DFT results

- electron-impact fragmentation of C2F3Br gas into the cation CF2CBr⁺ and the atomic anion F⁻, parent molecule: bromotrifluoroethylene: ωB97M-V//ωB97X-D3(BJ) (remark: not checked against measurements; a ground state's spin is unsure) thermodynamic threshold energy at 0 K 10.87 eV
- electron-impact fragmentation of InCl3(OH2) gas into the cation InCl2(OH2)⁺ and the atomic anion Cl⁻: B2GP-PLYP-D3(BJ)//ωB97X-D3(BJ) (remark: not checked against measurements) thermodynamic threshold energy at 0 K 7.55 eV
- the gas-phase dissociative electron attachment e⁻ + GeCl2(OH)2 → GeCl2(OH) + OH⁻: r²SCAN-D4//ωB97X-D3(BJ) (remark: not checked against measurements) thermodynamic threshold energy at 0 K 2.44 eV
- gas-phase EI fragmentation pathway Cu(OH)2 + e⁻ → [Cu(OH)]⁺ + OH + 2e⁻: B2GP-PLYP-D3(BJ)//ωB97X-D3(BJ) (remark: not checked against measurements) thermodynamic threshold energy at 0 K 11.73 eV
- cleavage of the SeH–vinyl bond upon electron attachment to the isolated molecule to give the SeH⁻ anion and C2H3: CCSD(T)//ωB97X-D3(BJ) (remark: not checked against measurements) thermodynamic threshold energy at 0 K 0.95 eV
- dissociative attachment process e + Si2F6 → SiF3 + SiF3⁻ in the gas phase, parent molecule: hexafluorodisilane: B2GP-PLYP-D3(BJ)//ωB97X-D3(BJ) (remark: not checked against measurements) thermodynamic threshold energy at 0 K 1.31 eV
- gas-phase dissociative electron attachment e⁻ + Sc(OMe)2 → Sc(OMe) + OCH3⁻: r²SCAN-D4//ωB97X-D3(BJ) (remark: not checked against measurements) thermodynamic threshold energy at 0 K 3.24 eV
- dissociative attachment of a free electron to CF3CH2CHF2 (gas phase, products CHF2CH2CF2⁻ and F), parent molecule: 1,1,1,3,3-pentafluoropropane: CCSD(T)//ωB97X-D3(BJ) (remark: not checked against measurements) thermodynamic threshold energy at 0 K 4.12 eV
- gas-phase dissociative ionization e⁻ + MoCp2Cl2 → MoCp2Cl + Cl⁺ + 2 e⁻: r²SCAN-D4//ωB97X-D3(BJ) (remark: not checked against measurements) thermodynamic threshold energy at 0 K 15.98 eV
- dissociative electron attachment to gas-phase RuH(CO)3 yielding H⁻ and Ru(CO)3: PBE0-D3(BJ)//ωB97X-D3(BJ) (remark: not checked against measurements) thermodynamic threshold energy at 0 K 2.00 eV
- gas-phase dissociative electron attachment e⁻ + ZnEtBr → ZnEt⁻ + Br: r²SCAN-D4//ωB97X-D3(BJ) (remark: not checked against measurements) thermodynamic threshold energy at 0 K 3.40 eV
- the gas-phase dissociative ionization e⁻ + SOCl2 → SCl2 + O⁺ + 2 e⁻: CCSD(T)//ωB97X-D3(BJ) (remark: not checked against measurements) thermodynamic threshold energy at 0 K 17.82 eV
- gas-phase dissociative ionization e⁻ + CuCp(N2) → Cu(N2) + Cp⁺ + 2 e⁻: ωB97M-V//ωB97X-D3(BJ) (remark: not checked against measurements; a ligand is only loosely held, with no true bond) thermodynamic threshold energy at 0 K 11.63 eV
- the gas-phase dissociative ionization e⁻ + GeFI3 → GeI3⁺ + F + 2 e⁻: CCSD(T)//ωB97X-D3(BJ) (remark: not checked against measurements) thermodynamic threshold energy at 0 K 12.40 eV
- ionizing collision of an electron with a free WCl3(NH2) molecule producing WCl2(NH2) + Cl⁺ + 2e: ωB97M-V//ωB97X-D3(BJ) (remark: not checked against measurements) thermodynamic threshold energy at 0 K 16.75 eV
- gas-phase dissociative ionization e⁻ + P(NMe2) → P + NMe2⁺ + 2 e⁻: PBE0-D3(BJ)//ωB97X-D3(BJ) (remark: not checked against measurements; a ground state's spin is unsure; the ion is taken intact, though it has a lower isomer) thermodynamic threshold energy at 0 K 11.49 eV
- dissociative attachment of a free electron to WF5Cl (gas phase, products WF4Cl⁻ and F): CCSD(T)//ωB97X-D3(BJ) (remark: not checked against measurements; a large triples correction) thermodynamic threshold energy at 0 K 1.96 eV
- the gas-phase dissociative ionization e⁻ + Zn(SiCl3)Cl → Zn(SiCl3) + Cl⁺ + 2 e⁻: ωB97M-V//ωB97X-D3(BJ) (remark: not checked against measurements) thermodynamic threshold energy at 0 K 17.48 eV
- the gas-phase ion-pair formation e⁻ + SeCl(NCO) → Se(NCO)⁺ + Cl⁻ + e⁻: CCSD(T)//ωB97X-D3(BJ) (remark: not checked against measurements) thermodynamic threshold energy at 0 K 8.03 eV
- dissociative electron attachment to gas-phase GeCl2(NH3) yielding Cl⁻ and GeCl(NH3): ωB97M-V//ωB97X-D3(BJ) (remark: not checked against measurements) thermodynamic threshold energy at 0 K 0.60 eV
- the gas-phase dissociative ionization e⁻ + CHF2CF2CH2F → CHF2CF2CHF + H⁺ + 2 e⁻, parent molecule: 1,1,2,2,3-pentafluoropropane: ωB97M-V//ωB97X-D3(BJ) thermodynamic threshold energy at 0 K 17.73 eV
- electron-impact fragmentation of BCl2(OSiH3) gas into the cation BCl(OSiH3)⁺ and the atomic anion Cl⁻: PBE0-D3(BJ)//ωB97X-D3(BJ) (remark: not checked against measurements) thermodynamic threshold energy at 0 K 8.03 eV
- dissociative electron attachment to gas-phase OsO3 yielding O⁻ and OsO2: PBE0-D3(BJ)//ωB97X-D3(BJ) (remark: not checked against measurements) thermodynamic threshold energy at 0 K 4.64 eV
- dissociative attachment of a free electron to Hf(O)H (gas phase, products HfO⁻ and H): PBE0-D3(BJ)//ωB97X-D3(BJ) (remark: not checked against measurements) thermodynamic threshold energy at 0 K 1.62 eV